Computed values

We ran r²SCAN+U shifted to the HSE06 gap on jarosite-type H6NaO14S2V3 and found that its photon energy hν at the 1 per micron onset of direct absorption is 3.17 eV, its calculated absorption onset relative to the band gap is 0.04 eV, its photon energy hν at the 10 per micron onset of direct absorption is 3.24 eV, its direct-transition absorption coefficient α(589 nm) is 0.00 per μm and its ideal PCE at 0.5 μm absorber thickness (direct transitions only) is 2.7 %.
We ran r²SCAN shifted to the HSE06 gap on K2Zr(OH)6 (R-3) and found that its photon energy hν at the 1 per micron onset of direct absorption is 7.15 eV, its calculated absorption onset relative to the band gap is 0.06 eV, its photon energy hν at the 10 per micron onset of direct absorption is 7.17 eV, its direct-transition absorption coefficient α(589 nm) is 0.00 per μm and its ideal PCE at 0.5 μm absorber thickness (direct transitions only) is 0.0 %.
When C6H8N2O4 (P21/c) is calculated with r²SCAN+rVV10 shifted to the HSE06 gap, the photon energy hν at the 1 per micron onset of direct absorption is 2.88 eV, the calculated absorption onset relative to the band gap is 0.05 eV, the photon energy hν at the 10 per micron onset of direct absorption is 2.88 eV, the direct-transition absorption coefficient α(589 nm) is 0.00 per μm and the ideal PCE at 0.5 μm absorber thickness (direct transitions only) is 5.7 %.
We ran r²SCAN+rVV10 shifted to the HSE06 gap on LiBrCl4 (P-1) and found that its photon energy hν at the 1 per micron onset of direct absorption is 3.27 eV, its calculated absorption onset relative to the band gap is 0.04 eV, its photon energy hν at the 10 per micron onset of direct absorption is 3.45 eV, its direct-transition absorption coefficient α(589 nm) is 0.00 per μm and its ideal PCE at 0.5 μm absorber thickness (direct transitions only) is 2.4 %.
We ran r²SCAN shifted to the HSE06 gap on Rb5EuMo4O16 (P2/m) and found that its photon energy hν at the 1 per micron onset of direct absorption is 3.09 eV, its calculated absorption onset relative to the band gap is 0.03 eV, its photon energy hν at the 10 per micron onset of direct absorption is 7.00 eV, its direct-transition absorption coefficient α(589 nm) is 0.00 per μm and its ideal PCE at 0.5 μm absorber thickness (direct transitions only) is 2.9 %.
When CaCl3FTl2 (Immm) is calculated with r²SCAN+rVV10 shifted to the HSE06 gap, the photon energy hν at the 1 per micron onset of direct absorption is 4.04 eV, the calculated absorption onset relative to the band gap is 0.08 eV, the photon energy hν at the 10 per micron onset of direct absorption is 4.96 eV, the direct-transition absorption coefficient α(589 nm) is 0.00 per μm and the ideal PCE at 0.5 μm absorber thickness (direct transitions only) is 0.0 %.
We ran r²SCAN+U shifted to the HSE06 gap on Am3Cr4LuO12 (Pm) and found that its photon energy hν at the 1 per micron onset of direct absorption is 3.14 eV, its calculated absorption onset relative to the band gap is 0.10 eV, its photon energy hν at the 10 per micron onset of direct absorption is 3.21 eV, its direct-transition absorption coefficient α(589 nm) is 0.00 per μm and its ideal PCE at 0.5 μm absorber thickness (direct transitions only) is 3.0 %.
We ran r²SCAN+rVV10 shifted to the HSE06 gap on ClH2Pu (R-3m) and found that its photon energy hν at the 1 per micron onset of direct absorption is 3.33 eV, its calculated absorption onset relative to the band gap is 0.09 eV, its photon energy hν at the 10 per micron onset of direct absorption is 3.38 eV, its direct-transition absorption coefficient α(589 nm) is 0.00 per μm and its ideal PCE at 0.5 μm absorber thickness (direct transitions only) is 2.0 %.
When Br6KSmSr (P-31c) is calculated with r²SCAN+rVV10 shifted to the HSE06 gap (remark: 4f levels left out), the photon energy hν at the 1 per micron onset of direct absorption is 5.62 eV, the calculated absorption onset relative to the band gap is 0.13 eV, the photon energy hν at the 10 per micron onset of direct absorption is 5.69 eV, the direct-transition absorption coefficient α(589 nm) is 0.00 per μm and the ideal PCE at 0.5 μm absorber thickness (direct transitions only) is 0.0 %.
We ran r²SCAN+rVV10 shifted to the HSE06 gap on C7H12N4O5 (P21) and found that its photon energy hν at the 1 per micron onset of direct absorption is 5.37 eV, its calculated absorption onset relative to the band gap is 0.05 eV, its photon energy hν at the 10 per micron onset of direct absorption is 5.76 eV, its direct-transition absorption coefficient α(589 nm) is 0.00 per μm and its ideal PCE at 0.5 μm absorber thickness (direct transitions only) is 0.0 %.
We ran r²SCAN+rVV10 shifted to the HSE06 gap on C12H10CoN2O6 (C2/c) and found that its photon energy hν at the 1 per micron onset of direct absorption is 3.32 eV, its calculated absorption onset relative to the band gap is 0.02 eV, its photon energy hν at the 10 per micron onset of direct absorption is 3.37 eV, its direct-transition absorption coefficient α(589 nm) is 0.00 per μm and its ideal PCE at 0.5 μm absorber thickness (direct transitions only) is 1.9 %.
We ran r²SCAN+rVV10 shifted to the HSE06 gap on Fr2O5Se2 (Cm) and found that its photon energy hν at the 1 per micron onset of direct absorption is 5.08 eV, its calculated absorption onset relative to the band gap is 0.17 eV, its photon energy hν at the 10 per micron onset of direct absorption is 5.18 eV, its direct-transition absorption coefficient α(589 nm) is 0.00 per μm and its ideal PCE at 0.5 μm absorber thickness (direct transitions only) is 0.0 %.
When GeNa3O8Rh3 (R-3m) is calculated with r²SCAN shifted to the HSE06 gap, the photon energy hν at the 1 per micron onset of direct absorption is 3.49 eV, the calculated absorption onset relative to the band gap is 0.31 eV, the photon energy hν at the 10 per micron onset of direct absorption is 3.82 eV, the direct-transition absorption coefficient α(589 nm) is 0.00 per μm and the ideal PCE at 0.5 μm absorber thickness (direct transitions only) is 1.4 %.
We ran r²SCAN+U shifted to the HSE06 gap on Ba2K3O6U (C2/m) and found that its photon energy hν at the 1 per micron onset of direct absorption is 3.93 eV, its calculated absorption onset relative to the band gap is 0.42 eV, its photon energy hν at the 10 per micron onset of direct absorption is 5.49 eV, its direct-transition absorption coefficient α(589 nm) is 0.00 per μm and its ideal PCE at 0.5 μm absorber thickness (direct transitions only) is 0.2 %.
We ran r²SCAN+rVV10 shifted to the HSE06 gap on Br2CdFIn (P21/m) and found that its photon energy hν at the 1 per micron onset of direct absorption is 3.49 eV, its calculated absorption onset relative to the band gap is 0.36 eV, its photon energy hν at the 10 per micron onset of direct absorption is 3.91 eV, its direct-transition absorption coefficient α(589 nm) is 0.00 per μm and its ideal PCE at 0.5 μm absorber thickness (direct transitions only) is 1.1 %.
We ran r²SCAN+rVV10 shifted to the HSE06 gap on Rb3Ho3HfS8 (R-3m) (remark: 4f levels left out) and found that its photon energy hν at the 1 per micron onset of direct absorption is 3.34 eV, its calculated absorption onset relative to the band gap is 0.50 eV, its photon energy hν at the 10 per micron onset of direct absorption is 3.78 eV, its direct-transition absorption coefficient α(589 nm) is 0.00 per μm and its ideal PCE at 0.5 μm absorber thickness (direct transitions only) is 2.2 %.
We ran r²SCAN shifted to the HSE06 gap on BiCd2PaO6 (R3) and found that its photon energy hν at the 1 per micron onset of direct absorption is 4.09 eV, its calculated absorption onset relative to the band gap is 0.44 eV, its photon energy hν at the 10 per micron onset of direct absorption is 4.41 eV, its direct-transition absorption coefficient α(589 nm) is 0.00 per μm and its ideal PCE at 0.5 μm absorber thickness (direct transitions only) is 0.0 %.
We ran r²SCAN+rVV10 shifted to the HSE06 gap on CeH2O6P2 (P-3m1) and found that its photon energy hν at the 1 per micron onset of direct absorption is 3.41 eV, its calculated absorption onset relative to the band gap is 0.17 eV, its photon energy hν at the 10 per micron onset of direct absorption is 3.74 eV, its direct-transition absorption coefficient α(589 nm) is 0.00 per μm and its ideal PCE at 0.5 μm absorber thickness (direct transitions only) is 1.6 %.
We ran r²SCAN+U+rVV10 shifted to the HSE06 gap on layered double perovskite Bi2Cl12Cs4Mn and found that its photon energy hν at the 1 per micron onset of direct absorption is 4.26 eV, its calculated absorption onset relative to the band gap is 0.36 eV, its photon energy hν at the 10 per micron onset of direct absorption is 4.66 eV, its direct-transition absorption coefficient α(589 nm) is 0.00 per μm and its ideal PCE at 0.5 μm absorber thickness (direct transitions only) is 0.0 %.
When Li4MnO6Pb (C2) is calculated with r²SCAN+U shifted to the HSE06 gap, the photon energy hν at the 1 per micron onset of direct absorption is 4.20 eV, the calculated absorption onset relative to the band gap is 0.29 eV, the photon energy hν at the 10 per micron onset of direct absorption is 4.34 eV, the direct-transition absorption coefficient α(589 nm) is 0.00 per μm and the ideal PCE at 0.5 μm absorber thickness (direct transitions only) is 0.0 %.
We ran r²SCAN shifted to the HSE06 gap on AsF5Pb (P1) and found that its photon energy hν at the 1 per micron onset of direct absorption is 5.98 eV, its calculated absorption onset relative to the band gap is 0.27 eV, its photon energy hν at the 10 per micron onset of direct absorption is 6.53 eV, its direct-transition absorption coefficient α(589 nm) is 0.00 per μm and its ideal PCE at 0.5 μm absorber thickness (direct transitions only) is 0.0 %.
We ran r²SCAN shifted to the HSE06 gap on ordered Rb0.4Li0.6Cl (Immm) and found that its photon energy hν at the 1 per micron onset of direct absorption is 6.28 eV, its calculated absorption onset relative to the band gap is 0.23 eV, its photon energy hν at the 10 per micron onset of direct absorption is 7.14 eV, its direct-transition absorption coefficient α(589 nm) is 0.00 per μm and its ideal PCE at 0.5 μm absorber thickness (direct transitions only) is 0.0 %.
When AmBa2O6Ta (R-3) is calculated with r²SCAN shifted to the HSE06 gap, the photon energy hν at the 1 per micron onset of direct absorption is 3.25 eV, the calculated absorption onset relative to the band gap is 0.21 eV, the photon energy hν at the 10 per micron onset of direct absorption is 3.28 eV, the direct-transition absorption coefficient α(589 nm) is 0.00 per μm and the ideal PCE at 0.5 μm absorber thickness (direct transitions only) is 1.4 %.
When O6RaSnTe (P312) is calculated with r²SCAN shifted to the HSE06 gap, the photon energy hν at the 1 per micron onset of direct absorption is 5.02 eV, the calculated absorption onset relative to the band gap is 0.67 eV, the photon energy hν at the 10 per micron onset of direct absorption is 5.47 eV, the direct-transition absorption coefficient α(589 nm) is 0.00 per μm and the ideal PCE at 0.5 μm absorber thickness (direct transitions only) is 0.0 %.
We ran r²SCAN shifted to the HSE06 gap on BaF22Sb2Xe5 (Fmmm) and found that its photon energy hν at the 1 per micron onset of direct absorption is 5.57 eV, its calculated absorption onset relative to the band gap is 0.86 eV, its photon energy hν at the 10 per micron onset of direct absorption is 6.69 eV, its direct-transition absorption coefficient α(589 nm) is 0.00 per μm and its ideal PCE at 0.5 μm absorber thickness (direct transitions only) is 0.0 %.
When C18H30Ni2O24Zn (C2) is calculated with r²SCAN+U+rVV10 shifted to the HSE06 gap, the photon energy hν at the 1 per micron onset of direct absorption is 4.81 eV, the calculated absorption onset relative to the band gap is 0.31 eV, the photon energy hν at the 10 per micron onset of direct absorption is 4.87 eV, the direct-transition absorption coefficient α(589 nm) is 0.00 per μm and the ideal PCE at 0.5 μm absorber thickness (direct transitions only) is 0.0 %.
We ran r²SCAN shifted to the HSE06 gap on AlB2O6Tl (R-3) and found that its photon energy hν at the 1 per micron onset of direct absorption is 4.29 eV, its calculated absorption onset relative to the band gap is 0.27 eV, its photon energy hν at the 10 per micron onset of direct absorption is 4.92 eV, its direct-transition absorption coefficient α(589 nm) is 0.00 per μm and its ideal PCE at 0.5 μm absorber thickness (direct transitions only) is 0.0 %.
We ran r²SCAN+U+rVV10 shifted to the HSE06 gap on alpha-MnCl2·4H2O and found that its photon energy hν at the 1 per micron onset of direct absorption is 6.17 eV, its calculated absorption onset relative to the band gap is 0.81 eV, its photon energy hν at the 10 per micron onset of direct absorption is 6.98 eV, its direct-transition absorption coefficient α(589 nm) is 0.00 per μm and its ideal PCE at 0.5 μm absorber thickness (direct transitions only) is 0.0 %.
We ran r²SCAN+U shifted to the HSE06 gap on CaMnO24Sr7Ti7 (R3m) and found that its photon energy hν at the 1 per micron onset of direct absorption is 3.72 eV, its calculated absorption onset relative to the band gap is 0.44 eV, its photon energy hν at the 10 per micron onset of direct absorption is 4.06 eV, its direct-transition absorption coefficient α(589 nm) is 0.00 per μm and its ideal PCE at 0.5 μm absorber thickness (direct transitions only) is 0.4 %.
We ran r²SCAN shifted to the HSE06 gap on CaF8Na2Th (I-4m2) and found that its photon energy hν at the 1 per micron onset of direct absorption is 9.38 eV, its calculated absorption onset relative to the band gap is 0.23 eV, its photon energy hν at the 10 per micron onset of direct absorption is 9.53 eV, its direct-transition absorption coefficient α(589 nm) is 0.00 per μm and its ideal PCE at 0.5 μm absorber thickness (direct transitions only) is 0.0 %.
We ran r²SCAN shifted to the HSE06 gap on Li2Mg3O6Ti (C2/m) and found that its photon energy hν at the 1 per micron onset of direct absorption is 4.98 eV, its calculated absorption onset relative to the band gap is 0.23 eV, its photon energy hν at the 10 per micron onset of direct absorption is 5.26 eV, its direct-transition absorption coefficient α(589 nm) is 0.00 per μm and its ideal PCE at 0.5 μm absorber thickness (direct transitions only) is 0.0 %.
When C16H12B2Mn2O6 (P21/c) is calculated with r²SCAN+rVV10 shifted to the HSE06 gap, the photon energy hν at the 1 per micron onset of direct absorption is 4.36 eV, the calculated absorption onset relative to the band gap is 0.00 eV, the photon energy hν at the 10 per micron onset of direct absorption is 4.36 eV, the direct-transition absorption coefficient α(589 nm) is 0.00 per μm and the ideal PCE at 0.5 μm absorber thickness (direct transitions only) is 0.0 %.